Relaxed structures from a DFT study of an adatom of Nb on free-standing monolayer 2H-WS2

They can include metastable forms and reference structures, such as a clean host or a free molecule. Learned potentials proposed many of the starting structures, and made any amorphous part.

A slab (NbS72W36, charge +2, net moment 3 μB), relaxed in r2SCAN+rVV10:
109
Lattice="19.0199 0 0 -9.5099 16.4717 0 0 0 19" pbc="T T F"
S 0 1.833 7.147
S 3.175 1.833 7.124
S 6.34 1.832 7.113
S 9.51 1.832 7.105
S 12.681 1.832 7.113
S 15.845 1.833 7.124
S -1.588 4.567 7.127
S 1.589 4.567 7.127
S 4.757 4.574 7.114
S 7.926 4.575 7.104
S 11.095 4.575 7.104
S 14.263 4.574 7.113
S -3.171 7.318 7.108
S 0 7.311 7.113
S 3.172 7.318 7.108
S 6.342 7.319 7.105
S 9.51 7.32 7.104
S 12.679 7.319 7.105
S -4.758 10.066 7.108
S -1.586 10.065 7.106
S 1.587 10.065 7.106
S 4.758 10.066 7.108
S 7.928 10.065 7.113
S 11.093 10.065 7.113
S -6.349 12.812 7.127
S -3.177 12.815 7.113
S 0 12.813 7.106
S 3.178 12.815 7.113
S 6.349 12.812 7.127
S 9.51 12.805 7.124
S -7.922 15.555 7.147
S -4.76 15.564 7.127
S -1.586 15.559 7.108
S 1.587 15.559 7.108
S 4.761 15.563 7.127
S 7.923 15.555 7.147
W 0 0 8.68
W 3.184 0.022 8.702
W 6.347 0.004 8.68
W 9.51 0.002 8.671
W 12.673 0.004 8.68
W 15.836 0.022 8.702
W 1.612 2.745 8.702
W 7.929 2.748 8.671
W 11.092 2.748 8.671
W 17.409 2.745 8.702
W 4.765 2.751 8.687
W 14.255 2.751 8.687
W 0 5.487 8.686
W 3.177 5.494 8.68
W 6.345 5.492 8.671
W 9.51 5.49 8.668
W 12.675 5.492 8.671
W 15.843 5.494 8.68
W -1.586 8.235 8.671
W 1.587 8.235 8.672
W 4.758 8.234 8.671
W 7.927 8.23 8.671
W 11.094 8.23 8.671
W 14.263 8.234 8.67
W -3.171 10.98 8.671
W 0 10.981 8.668
W 3.172 10.98 8.671
W 6.341 10.973 8.68
W 9.51 10.969 8.687
W 12.68 10.973 8.68
W -4.758 13.728 8.686
W -1.585 13.728 8.671
W 1.585 13.728 8.671
W 4.758 13.728 8.686
W 7.938 13.703 8.702
W 11.082 13.703 8.702
S 6.356 1.834 10.243
S 9.51 1.832 10.235
S 12.664 1.834 10.243
S 4.767 4.587 10.243
S 7.93 4.578 10.235
S 11.091 4.578 10.235
S 14.253 4.587 10.243
S -3.173 7.327 10.237
S 0 7.326 10.238
S 3.174 7.327 10.237
S 6.342 7.319 10.235
S 9.51 7.315 10.235
S 12.678 7.319 10.235
S 7.921 10.049 10.243
S 11.099 10.049 10.243
S -4.75 10.059 10.237
S -1.584 10.066 10.233
S 1.584 10.066 10.233
S 4.751 10.059 10.237
S -3.165 12.808 10.238
S 0 12.81 10.233
S 3.165 12.808 10.238
S -1.577 15.556 10.237
S 1.578 15.555 10.237
S 3.197 1.845 10.268
S 15.823 1.845 10.267
S 0 1.862 10.266
S -1.596 4.594 10.25
S 1.597 4.594 10.251
S -6.329 12.792 10.25
S 6.33 12.792 10.25
S 9.51 12.78 10.267
S -7.897 15.54 10.266
S 7.898 15.54 10.265
S -4.733 15.557 10.25
S 4.733 15.557 10.25
Nb 0 -0.001 11.897

A slab (NbS72W36, charge +2, net moment 1 μB), relaxed in r2SCAN+rVV10:
109
Lattice="19.0199 0 0 -9.5099 16.4717 0 0 0 19" pbc="T T F"
S 0.003 1.833 7.217
S 3.173 1.833 7.197
S 6.338 1.834 7.184
S 9.509 1.833 7.173
S 12.679 1.832 7.179
S 15.844 1.833 7.184
S -1.585 4.575 7.191
S 1.589 4.572 7.199
S 4.756 4.574 7.187
S 7.924 4.577 7.175
S 11.093 4.577 7.171
S 14.263 4.575 7.179
S -3.171 7.32 7.175
S 0.002 7.314 7.183
S 3.173 7.318 7.183
S 6.342 7.32 7.179
S 9.509 7.321 7.175
S 12.677 7.32 7.173
S -4.757 10.064 7.176
S -1.584 10.064 7.174
S 1.588 10.064 7.177
S 4.759 10.065 7.183
S 7.927 10.066 7.188
S 11.091 10.065 7.184
S -6.344 12.809 7.192
S -3.174 12.813 7.179
S 0.002 12.811 7.174
S 3.177 12.812 7.183
S 6.345 12.809 7.199
S 9.509 12.808 7.198
S -7.917 15.552 7.216
S -4.755 15.562 7.192
S -1.584 15.559 7.175
S 1.585 15.557 7.175
S 4.755 15.557 7.191
S 7.924 15.552 7.217
W 6.35 0.003 8.747
W 9.511 0.003 8.738
W 12.672 0.003 8.745
W 7.929 2.749 8.741
W 11.092 2.749 8.738
W 6.345 5.491 8.745
W 9.51 5.491 8.738
W 12.675 5.492 8.738
W 15.843 5.496 8.745
W -1.586 8.235 8.74
W 1.587 8.236 8.744
W 4.758 8.234 8.745
W 7.927 8.231 8.745
W 11.094 8.231 8.741
W 14.263 8.234 8.738
W -3.17 10.979 8.739
W 0.001 10.981 8.738
W 3.171 10.979 8.744
W 12.682 10.971 8.748
W -1.583 13.727 8.739
W 1.585 13.727 8.74
W 3.189 0.013 8.769
W 15.833 0.024 8.762
W 4.763 2.749 8.759
W 14.257 2.75 8.751
W 17.406 2.747 8.763
W 1.608 2.75 8.775
W 0.001 5.49 8.756
W 3.177 5.495 8.754
W 6.34 10.973 8.754
W 9.511 10.972 8.76
W -4.753 13.725 8.752
W 4.755 13.725 8.756
W 7.932 13.704 8.775
W 11.094 13.703 8.77
W -9.504 16.468 8.761
S 3.192 1.84 10.337
S 6.356 1.833 10.313
S 9.511 1.832 10.303
S 12.666 1.834 10.308
S 15.827 1.843 10.33
S -0.012 1.857 10.322
S -1.598 4.594 10.315
S 1.594 4.597 10.324
S 4.767 4.585 10.316
S 7.931 4.577 10.306
S 11.092 4.577 10.303
S 14.254 4.585 10.308
S -3.173 7.327 10.305
S -0.001 7.328 10.309
S 3.173 7.328 10.312
S 6.343 7.319 10.309
S 9.512 7.315 10.306
S 12.679 7.318 10.303
S -4.749 10.058 10.305
S -1.584 10.066 10.302
S 1.583 10.067 10.305
S 4.75 10.06 10.312
S 7.922 10.051 10.317
S 11.101 10.05 10.313
S -6.322 12.788 10.318
S -3.162 12.807 10.306
S 0 12.81 10.302
S 3.163 12.809 10.309
S 6.326 12.793 10.325
S 9.513 12.788 10.337
S -7.866 15.524 10.338
S -4.726 15.553 10.318
S -1.575 15.555 10.305
S 1.578 15.556 10.305
S 4.732 15.559 10.315
S 7.895 15.553 10.321
Nb 19 0.011 11.829

A slab (NbS72W36, charge +2, net moment 3 μB), relaxed in r2SCAN+rVV10:
109
Lattice="19.0199 0 0 -9.5099 16.4717 0 0 0 19" pbc="T T F"
S 0.017 1.84 7.091
S 3.171 1.841 7.086
S 6.34 1.835 7.072
S 9.512 1.835 7.073
S 12.682 1.841 7.087
S 15.836 1.84 7.093
S -1.585 4.583 7.076
S 1.594 4.57 7.086
S 4.757 4.576 7.077
S 7.925 4.577 7.071
S 11.094 4.576 7.078
S 14.256 4.569 7.087
S -3.174 7.316 7.073
S 0.004 7.316 7.073
S 3.174 7.318 7.073
S 6.342 7.319 7.072
S 9.508 7.319 7.072
S 12.676 7.317 7.073
S -4.759 10.063 7.067
S -1.584 10.063 7.063
S 1.589 10.064 7.067
S 4.759 10.065 7.073
S 7.925 10.064 7.078
S 11.09 10.063 7.073
S -6.345 12.81 7.073
S -3.172 12.812 7.063
S 0.004 12.813 7.063
S 3.177 12.812 7.073
S 6.35 12.806 7.086
S 9.501 12.805 7.087
S 7.927 15.538 7.091
S -7.918 15.552 7.076
S -4.757 15.561 7.073
S -1.584 15.561 7.066
S 1.589 15.563 7.073
S 4.751 15.553 7.077
W 3.174 0.003 8.645
W 6.343 0.002 8.634
W 9.509 0.003 8.634
W 12.679 0.004 8.645
W 4.764 2.749 8.645
W 7.926 2.748 8.636
W 11.088 2.749 8.646
W -1.584 2.763 8.632
W 0.005 5.491 8.645
W 3.177 5.495 8.645
W 6.343 5.492 8.638
W 9.508 5.491 8.639
W 12.673 5.495 8.646
W 15.845 5.491 8.646
W -1.585 8.236 8.632
W 1.588 8.236 8.634
W 4.758 8.234 8.636
W 7.925 8.232 8.639
W 11.092 8.233 8.637
W 14.261 8.236 8.634
W -3.17 10.98 8.627
W 0.001 10.981 8.627
W 3.172 10.979 8.634
W 6.339 10.973 8.646
W 9.511 10.971 8.646
W 12.678 10.977 8.634
W -4.755 13.726 8.631
W -1.584 13.727 8.626
W 1.587 13.727 8.632
W 4.758 13.723 8.645
W 11.094 13.721 8.645
W -9.493 16.463 8.631
W 6.327 16.463 8.631
W 1.608 2.758 8.665
W 14.244 2.758 8.667
W 7.926 13.701 8.666
S -0.013 1.822 10.206
S 3.195 1.83 10.215
S 6.349 1.829 10.202
S 9.502 1.829 10.202
S 12.657 1.83 10.216
S 15.868 1.821 10.208
S -1.584 4.589 10.208
S 1.597 4.596 10.215
S 4.764 4.581 10.208
S 7.925 4.576 10.202
S 11.086 4.58 10.208
S 14.253 4.597 10.216
S -3.171 7.329 10.199
S 0.002 7.329 10.199
S 3.173 7.329 10.202
S 6.341 7.32 10.202
S 9.509 7.319 10.203
S 12.676 7.329 10.203
S -4.752 10.067 10.195
S -1.584 10.069 10.191
S 1.583 10.068 10.194
S 4.75 10.059 10.202
S 7.925 10.055 10.208
S 11.1 10.058 10.203
S -6.333 12.805 10.199
S -3.167 12.81 10.19
S -0.001 12.81 10.191
S 3.165 12.807 10.199
S 6.329 12.79 10.216
S 9.523 12.79 10.215
S -7.913 15.549 10.207
S -4.746 15.553 10.199
S -1.584 15.554 10.194
S 1.579 15.554 10.199
S 4.746 15.55 10.207
S 7.926 15.575 10.205
Nb 17.44 0.911 11.937

A slab (NbS72W36, net moment 5 μB), relaxed in r2SCAN+rVV10:
109
Lattice="19.0199 0 0 -9.5099 16.4717 0 0 0 19" pbc="T T F"
S 3.169 1.829 7.199
S 6.337 1.831 7.182
S 9.51 1.83 7.174
S 12.684 1.831 7.182
S 15.851 1.829 7.2
S -1.584 4.567 7.191
S 1.584 4.567 7.191
S 4.754 4.571 7.181
S 7.925 4.575 7.174
S 11.096 4.575 7.174
S 14.266 4.571 7.182
S -3.169 7.318 7.175
S 0 7.315 7.178
S 3.17 7.319 7.174
S 6.341 7.32 7.174
S 9.51 7.321 7.174
S 12.68 7.32 7.174
S -4.756 10.066 7.175
S -1.585 10.065 7.172
S 1.586 10.065 7.172
S 4.757 10.067 7.174
S 7.928 10.068 7.181
S 11.093 10.068 7.182
S -6.346 12.816 7.191
S -3.174 12.814 7.178
S 0 12.811 7.172
S 3.175 12.814 7.178
S 6.347 12.816 7.191
S 9.51 12.812 7.199
S -4.762 15.559 7.191
S -1.586 15.557 7.175
S 1.587 15.557 7.175
S 4.763 15.56 7.192
S 0 1.803 7.255
S -7.947 15.569 7.254
S 7.948 15.569 7.255
W 6.346 -0.001 8.744
W 9.51 0 8.736
W 12.675 -0.001 8.745
W 7.927 2.746 8.739
W 11.093 2.746 8.739
W -3.172 5.495 8.744
W 3.173 5.495 8.744
W 6.342 5.492 8.738
W 9.51 5.49 8.736
W 12.678 5.491 8.739
W -4.755 8.235 8.736
W -1.585 8.237 8.737
W 1.586 8.237 8.736
W 4.756 8.235 8.736
W 7.925 8.233 8.738
W 11.096 8.233 8.739
W -6.336 10.976 8.744
W -3.168 10.98 8.737
W 0 10.981 8.734
W 3.169 10.98 8.737
W 6.337 10.976 8.744
W -1.583 13.725 8.737
W 1.584 13.725 8.737
W 0 -0.001 8.837
W 3.188 0.01 8.771
W 15.832 0.01 8.772
W 4.76 2.748 8.753
W 14.26 2.748 8.754
W 1.603 2.755 8.771
W 17.418 2.755 8.772
W 0 5.492 8.751
W 9.51 10.975 8.753
W -4.752 13.725 8.751
W 4.753 13.725 8.752
W 7.925 13.705 8.771
W 11.096 13.705 8.771
S 3.188 1.84 10.333
S 6.351 1.831 10.308
S 9.51 1.829 10.301
S 12.669 1.831 10.308
S 15.833 1.84 10.334
S -1.594 4.6 10.319
S 1.595 4.6 10.319
S 4.762 4.584 10.307
S 7.927 4.577 10.3
S 11.093 4.576 10.3
S 14.259 4.584 10.308
S -3.171 7.327 10.302
S 0.001 7.329 10.303
S 3.172 7.327 10.301
S 6.34 7.321 10.3
S 9.51 7.318 10.3
S 12.681 7.321 10.301
S -4.749 10.061 10.302
S -1.583 10.066 10.298
S 1.584 10.066 10.298
S 4.75 10.061 10.301
S 7.921 10.056 10.307
S 11.099 10.056 10.308
S -6.323 12.79 10.319
S -3.162 12.806 10.303
S 0 12.809 10.299
S 3.163 12.806 10.303
S 6.324 12.79 10.319
S 9.511 12.791 10.334
S -4.728 15.552 10.319
S -1.578 15.554 10.302
S 1.578 15.554 10.302
S 4.729 15.552 10.32
S 0.001 1.94 10.411
S -7.828 15.5 10.411
S 7.829 15.5 10.411
Nb 0.001 -0.001 11.828

A slab (NbS72W36, net moment 3 μB), relaxed in r2SCAN+rVV10:
109
Lattice="19.0199 0 0 -9.5099 16.4717 0 0 0 19" pbc="T T F"
S 6.338 7.313 7.248
S 9.51 7.313 7.246
S 12.682 7.313 7.248
S -4.75 10.062 7.243
S -1.583 10.065 7.247
S 1.583 10.065 7.247
S 4.751 10.063 7.243
S 7.926 10.063 7.245
S 11.094 10.063 7.245
S 0 12.816 7.25
S 3.15 1.848 7.318
S 6.33 1.834 7.277
S 9.51 1.832 7.264
S 12.69 1.833 7.277
S 15.87 1.848 7.318
S -1.576 4.554 7.304
S 1.576 4.554 7.304
S 4.75 4.563 7.275
S 7.923 4.57 7.259
S 11.097 4.57 7.259
S 14.27 4.563 7.275
S -3.165 7.314 7.254
S 0 7.307 7.267
S 3.165 7.314 7.254
S -6.332 12.808 7.256
S -3.169 12.817 7.252
S 3.17 12.818 7.252
S 6.333 12.809 7.257
S 9.51 12.809 7.256
S -7.907 15.555 7.298
S -4.76 15.571 7.279
S -1.586 15.563 7.261
S 1.586 15.563 7.261
S 4.761 15.571 7.279
S 7.908 15.556 7.299
S 0 1.78 7.437
W 6.349 0 8.835
W 9.51 0 8.825
W 12.672 0 8.835
W 7.926 2.746 8.829
W 11.094 2.746 8.829
W -3.174 5.502 8.835
W 3.175 5.502 8.835
W 6.342 5.491 8.822
W 9.51 5.489 8.816
W 12.677 5.491 8.822
W -4.755 8.236 8.809
W -1.585 8.241 8.817
W 1.585 8.241 8.817
W 4.755 8.236 8.809
W 7.925 8.232 8.808
W 11.095 8.232 8.808
W -6.334 10.97 8.809
W -3.167 10.981 8.809
W 0 10.983 8.81
W 3.168 10.981 8.809
W 6.335 10.97 8.809
W 9.51 10.973 8.814
W -4.749 13.722 8.825
W -1.582 13.727 8.817
W 1.583 13.727 8.817
W 4.75 13.722 8.825
W 7.915 13.7 8.834
W 11.107 13.699 8.833
W 3.185 0.019 8.856
W 15.835 0.019 8.856
W 4.759 2.747 8.858
W 14.261 2.747 8.858
W -1.602 2.773 8.921
W 1.602 2.772 8.921
W 0 5.499 8.859
W 9.511 16.355 8.878
S 3.195 1.833 10.448
S 6.356 1.829 10.404
S 9.51 1.83 10.39
S 12.664 1.829 10.404
S 15.825 1.833 10.448
S -1.613 4.641 10.433
S 1.613 4.64 10.432
S 4.767 4.592 10.4
S 7.929 4.581 10.385
S 11.091 4.581 10.385
S 14.253 4.592 10.401
S -3.175 7.341 10.383
S 0 7.348 10.393
S 3.175 7.341 10.383
S 6.342 7.327 10.375
S 9.51 7.322 10.372
S 12.678 7.327 10.375
S -4.75 10.062 10.371
S -1.584 10.073 10.374
S 1.584 10.073 10.374
S 4.75 10.062 10.372
S 7.922 10.056 10.371
S 11.098 10.056 10.371
S -6.321 12.78 10.384
S -3.162 12.804 10.379
S 0 12.808 10.377
S 3.163 12.805 10.379
S 6.322 12.781 10.384
S 9.51 12.787 10.389
S -7.85 15.49 10.443
S -4.732 15.545 10.399
S -1.577 15.55 10.39
S 1.577 15.55 10.39
S 4.732 15.546 10.399
S 7.851 15.492 10.444
S 0 2.208 10.748
Nb 0.004 0.127 11.757

A slab (NbS72W36, charge +1, net moment 4 μB), relaxed in r2SCAN+rVV10:
109
Lattice="19.0199 0 0 -9.5099 16.4717 0 0 0 19" pbc="T T F"
S 6.342 1.831 7.149
S 9.515 1.83 7.144
S 4.759 4.572 7.144
S 7.93 4.573 7.139
S 11.101 4.572 7.145
S -3.171 7.316 7.147
S -0.003 7.315 7.145
S 3.17 7.32 7.136
S 6.344 7.319 7.135
S 9.514 7.317 7.139
S 12.682 7.316 7.145
S -4.758 10.067 7.147
S -1.59 10.067 7.142
S 1.583 10.067 7.136
S 4.756 10.066 7.136
S 7.93 10.064 7.144
S 11.095 10.064 7.15
S -0.003 12.814 7.142
S 3.173 12.816 7.145
S -1.587 15.559 7.146
S 1.588 15.559 7.146
S 0.001 1.813 7.215
S 3.175 1.83 7.161
S 12.689 1.831 7.157
S 15.855 1.827 7.179
S -1.586 4.563 7.166
S 1.586 4.572 7.154
S 14.269 4.567 7.158
S -6.352 12.817 7.168
S -3.181 12.817 7.152
S 6.343 12.811 7.154
S 9.512 12.807 7.163
S -7.946 15.569 7.22
S -4.766 15.564 7.167
S 4.765 15.562 7.166
S 7.94 15.563 7.214
W 3.184 0.03 8.743
W 6.346 0.004 8.716
W 9.51 0.001 8.708
W 12.675 -0.001 8.719
W 7.93 2.747 8.707
W 11.096 2.745 8.712
W 14.263 2.746 8.733
W 1.611 2.76 8.733
W 4.765 2.752 8.719
W -3.172 5.494 8.719
W 0.002 5.493 8.719
W 3.177 5.497 8.707
W 6.346 5.492 8.701
W 9.513 5.489 8.704
W 12.68 5.489 8.712
W -4.756 8.234 8.708
W -1.586 8.237 8.706
W 1.586 8.237 8.701
W 4.757 8.234 8.697
W 7.927 8.23 8.702
W 11.096 8.23 8.708
W -3.172 10.981 8.709
W -0.002 10.982 8.702
W 3.169 10.979 8.701
W 6.338 10.971 8.707
W 9.509 10.969 8.72
W 12.68 10.974 8.717
W -4.76 13.729 8.727
W -1.587 13.728 8.709
W 1.583 13.726 8.706
W 4.753 13.723 8.719
W 7.924 13.696 8.734
W 11.076 13.7 8.744
W 15.839 0.004 8.752
W 19.007 0.006 8.788
W 17.426 2.751 8.752
S 6.354 1.836 10.277
S 9.511 1.83 10.272
S 12.669 1.83 10.285
S 15.838 1.836 10.313
S 3.193 1.855 10.302
S -1.59 4.603 10.292
S 1.601 4.604 10.283
S 4.766 4.588 10.272
S 7.929 4.578 10.267
S 11.093 4.576 10.273
S 14.26 4.584 10.285
S -3.17 7.329 10.274
S 0.003 7.331 10.27
S 3.174 7.329 10.264
S 6.341 7.32 10.263
S 9.509 7.316 10.268
S 12.68 7.32 10.273
S 7.919 10.049 10.272
S -4.751 10.06 10.275
S -1.584 10.068 10.268
S 1.584 10.066 10.263
S 4.75 10.058 10.264
S 11.097 10.051 10.278
S -6.332 12.791 10.29
S -3.166 12.809 10.276
S -0.001 12.809 10.268
S 3.162 12.803 10.271
S 6.322 12.782 10.284
S 9.5 12.779 10.303
S -7.877 15.53 10.325
S 4.728 15.547 10.292
S -4.733 15.56 10.289
S -1.579 15.556 10.274
S 1.577 15.552 10.274
S 0.023 1.933 10.358
S 7.844 15.484 10.358
Nb 18.998 0.009 11.865

A slab (NbS72W36, charge +1, net moment 2 μB), relaxed in r2SCAN+rVV10:
109
Lattice="19.0199 0 0 -9.5099 16.4717 0 0 0 19" pbc="T T F"
S 0 1.824 7.207
S 3.176 1.828 7.175
S 6.339 1.829 7.171
S 9.511 1.828 7.166
S 12.684 1.829 7.174
S 15.848 1.827 7.182
S -1.588 4.572 7.172
S 1.588 4.574 7.168
S 4.758 4.569 7.164
S 7.927 4.57 7.159
S 11.096 4.57 7.161
S 14.264 4.568 7.168
S -3.171 7.32 7.157
S 0 7.319 7.159
S 3.171 7.321 7.154
S 6.341 7.316 7.153
S 9.511 7.314 7.153
S 12.681 7.315 7.156
S -4.754 10.066 7.156
S -1.586 10.069 7.158
S 1.585 10.069 7.156
S 4.754 10.066 7.153
S 7.927 10.06 7.155
S 11.096 10.061 7.156
S -6.341 12.814 7.169
S -3.177 12.818 7.168
S 0 12.816 7.163
S 3.176 12.818 7.167
S 6.341 12.812 7.166
S 9.512 12.798 7.152
S -7.941 15.567 7.213
S -4.765 15.562 7.183
S -1.587 15.559 7.168
S 1.588 15.559 7.169
S 4.765 15.563 7.184
S 7.939 15.565 7.212
W 6.343 0.001 8.737
W 9.51 0 8.731
W 12.677 0.001 8.738
W 4.76 2.747 8.74
W 7.928 2.746 8.729
W 11.094 2.745 8.73
W 14.262 2.746 8.744
W 1.612 2.753 8.742
W 17.415 2.754 8.75
W -3.175 5.497 8.728
W 0.001 5.494 8.73
W 3.177 5.497 8.724
W 6.344 5.49 8.722
W 9.511 5.488 8.721
W 12.678 5.489 8.725
W -4.756 8.235 8.719
W -1.586 8.238 8.72
W 1.587 8.238 8.718
W 4.757 8.235 8.716
W 7.927 8.229 8.716
W 11.095 8.229 8.718
W -3.171 10.981 8.723
W 0 10.982 8.722
W 3.172 10.98 8.721
W 6.34 10.971 8.719
W 9.511 10.97 8.725
W 12.68 10.973 8.722
W -4.761 13.728 8.738
W -1.586 13.727 8.729
W 1.585 13.727 8.729
W 4.76 13.726 8.737
W 7.949 13.693 8.728
W 11.07 13.697 8.732
W -0.001 0.008 8.776
W 3.171 0.021 8.755
W 15.847 0.015 8.76
S 3.182 1.842 10.318
S 6.349 1.833 10.298
S 9.51 1.831 10.293
S 12.671 1.832 10.301
S 15.84 1.84 10.322
S 0.006 1.915 10.328
S -1.593 4.602 10.296
S 1.597 4.599 10.292
S 4.762 4.586 10.291
S 7.928 4.578 10.288
S 11.093 4.578 10.289
S 14.259 4.586 10.295
S -3.172 7.33 10.285
S 0.001 7.33 10.285
S 3.174 7.329 10.283
S 6.342 7.321 10.281
S 9.51 7.317 10.282
S 12.679 7.321 10.284
S -4.754 10.062 10.285
S -1.585 10.067 10.284
S 1.586 10.066 10.283
S 4.755 10.061 10.282
S 7.923 10.053 10.283
S 11.097 10.053 10.284
S -6.343 12.792 10.291
S -3.17 12.808 10.292
S 0 12.808 10.29
S 3.17 12.806 10.29
S 6.342 12.789 10.288
S 9.51 12.784 10.306
S -4.744 15.557 10.305
S -1.581 15.554 10.296
S 1.58 15.553 10.296
S 4.741 15.553 10.306
S -7.9 15.511 10.363
S 7.897 15.504 10.35
Nb 19.012 0.006 11.848

A slab (NbS72W36, charge +1, net moment 6 μB), relaxed in r2SCAN+rVV10:
109
Lattice="19.0199 0 0 -9.5099 16.4717 0 0 0 19" pbc="T T F"
S 3.17 1.826 7.2
S 6.332 1.83 7.178
S 9.51 1.833 7.168
S 12.687 1.829 7.177
S 15.851 1.826 7.2
S -1.581 4.563 7.188
S 1.581 4.565 7.188
S 4.754 4.574 7.178
S 7.926 4.573 7.169
S 11.093 4.574 7.168
S 14.268 4.573 7.177
S -3.172 7.317 7.169
S 0.001 7.317 7.173
S 3.171 7.316 7.171
S 6.337 7.319 7.169
S 9.51 7.324 7.169
S 12.682 7.318 7.168
S -4.757 10.071 7.169
S -1.584 10.064 7.166
S 1.582 10.065 7.167
S 4.757 10.07 7.171
S 7.929 10.067 7.178
S 11.088 10.068 7.177
S -6.344 12.816 7.187
S -3.178 12.814 7.173
S 0.001 12.815 7.166
S 3.177 12.812 7.174
S 6.343 12.816 7.189
S 9.51 12.817 7.199
S -4.763 15.563 7.188
S -1.585 15.555 7.17
S 1.585 15.556 7.17
S 4.765 15.563 7.19
S 0.002 1.806 7.257
S -7.952 15.57 7.258
S 7.951 15.568 7.258
W 9.51 0.004 8.731
W 7.924 2.744 8.734
W 11.096 2.744 8.734
W -3.169 5.494 8.74
W 0 5.497 8.749
W 3.169 5.493 8.742
W 6.346 5.49 8.735
W 9.51 5.494 8.731
W 12.675 5.49 8.733
W -4.755 8.24 8.731
W -1.589 8.235 8.732
W 1.588 8.236 8.733
W 4.755 8.239 8.733
W 7.921 8.23 8.735
W 11.099 8.231 8.734
W -3.165 10.978 8.732
W -0.001 10.985 8.729
W 3.164 10.978 8.733
W 6.341 10.974 8.742
W 12.679 10.975 8.741
W -4.754 13.73 8.749
W -1.587 13.723 8.732
W 1.587 13.724 8.732
W -3.161 16.47 8.741
W 3.161 16.469 8.741
W -0.001 0.004 8.843
W 3.186 0.007 8.773
W 15.835 0.007 8.774
W 1.606 2.756 8.773
W 4.76 2.753 8.751
W 14.26 2.752 8.751
W 17.415 2.754 8.773
W 9.509 10.979 8.751
W 4.752 13.729 8.75
W 7.918 13.702 8.773
W 11.102 13.703 8.771
S 3.192 1.839 10.334
S 6.349 1.831 10.305
S 9.511 1.832 10.297
S 12.67 1.83 10.305
S 15.828 1.84 10.334
S -1.593 4.601 10.319
S 1.592 4.602 10.32
S 4.763 4.588 10.306
S 7.93 4.574 10.297
S 11.09 4.576 10.296
S 14.258 4.588 10.305
S -3.174 7.328 10.298
S 0 7.333 10.3
S 3.173 7.327 10.299
S 6.337 7.32 10.298
S 9.511 7.32 10.296
S 12.683 7.319 10.296
S -4.749 10.064 10.297
S -1.582 10.065 10.294
S 1.579 10.066 10.295
S 4.749 10.064 10.299
S 7.923 10.052 10.306
S 11.096 10.054 10.305
S -6.318 12.788 10.319
S -3.164 12.805 10.3
S 0 12.812 10.295
S 3.163 12.804 10.301
S 6.317 12.788 10.321
S 9.511 12.793 10.332
S -4.725 15.554 10.32
S -1.576 15.552 10.298
S 1.574 15.553 10.298
S 4.726 15.554 10.32
S 0.001 1.944 10.417
S -7.832 15.501 10.415
S 7.83 15.499 10.418
Nb 0 0.003 11.834

A slab (NbS72W36, charge +2, net moment 3 μB), relaxed in HSE06:
109
Lattice="18.9535 0 0 -9.4768 16.4142 0 0 0 19" pbc="T T F"
S 0 1.83 7.137
S 3.164 1.826 7.118
S 6.318 1.826 7.107
S 9.477 1.825 7.099
S 12.636 1.826 7.107
S 15.79 1.827 7.118
S -1.583 4.552 7.12
S 1.583 4.552 7.12
S 4.74 4.558 7.107
S 7.898 4.56 7.097
S 11.056 4.56 7.097
S 14.214 4.558 7.107
S -3.16 7.293 7.102
S 0 7.287 7.107
S 3.16 7.293 7.102
S 6.319 7.294 7.099
S 9.477 7.295 7.097
S 12.635 7.295 7.099
S -4.741 10.031 7.102
S -1.581 10.03 7.1
S 1.581 10.03 7.1
S 4.741 10.031 7.102
S 7.899 10.03 7.107
S 11.054 10.03 7.107
S -6.326 12.767 7.12
S -3.166 12.771 7.107
S 0 12.768 7.1
S 3.166 12.771 7.107
S 6.326 12.767 7.12
S 9.477 12.76 7.118
S -7.892 15.499 7.137
S -4.743 15.509 7.12
S -1.58 15.504 7.102
S 1.581 15.504 7.102
S 4.744 15.509 7.12
S 7.893 15.499 7.137
W 0 0 8.664
W 3.172 0.021 8.69
W 6.325 0.003 8.669
W 9.477 0.002 8.66
W 12.63 0.003 8.669
W 15.782 0.021 8.69
W 1.604 2.736 8.69
W 4.748 2.741 8.675
W 7.901 2.739 8.66
W 11.053 2.739 8.66
W 14.206 2.741 8.676
W 17.35 2.736 8.69
W 0 5.468 8.675
W 3.165 5.475 8.669
W 6.322 5.473 8.66
W 9.477 5.471 8.657
W 12.632 5.473 8.66
W 15.788 5.475 8.669
W -1.58 8.207 8.661
W 1.581 8.206 8.661
W 4.741 8.206 8.66
W 7.898 8.202 8.66
W 11.055 8.202 8.66
W 14.213 8.206 8.66
W -3.16 10.942 8.661
W 0 10.943 8.658
W 3.16 10.942 8.661
W 6.318 10.935 8.669
W 9.477 10.932 8.675
W 12.636 10.935 8.669
W -4.741 13.68 8.675
W -1.579 13.68 8.661
W 1.579 13.68 8.661
W 4.741 13.68 8.675
W 7.909 13.657 8.69
W 11.045 13.657 8.69
S 0 1.849 10.246
S 6.334 1.828 10.227
S 9.477 1.826 10.22
S 12.62 1.828 10.227
S -1.591 4.578 10.234
S 1.591 4.578 10.234
S 4.75 4.571 10.227
S 7.902 4.562 10.219
S 11.052 4.562 10.219
S 14.204 4.571 10.227
S -3.162 7.302 10.222
S 0 7.301 10.223
S 3.162 7.302 10.222
S 6.32 7.294 10.22
S 9.477 7.29 10.219
S 12.634 7.294 10.22
S -4.734 10.025 10.222
S -1.578 10.032 10.218
S 1.578 10.032 10.218
S 4.734 10.025 10.222
S 7.893 10.015 10.227
S 11.06 10.015 10.227
S -6.307 12.748 10.234
S 6.308 12.748 10.234
S 9.477 12.736 10.25
S -3.154 12.764 10.223
S 0 12.765 10.218
S 3.154 12.764 10.223
S -7.876 15.489 10.247
S -4.716 15.503 10.234
S -1.572 15.501 10.222
S 1.572 15.501 10.222
S 4.717 15.503 10.234
S 7.876 15.49 10.246
S 3.186 1.839 10.25
S 15.768 1.839 10.25
Nb -0.001 0 11.903
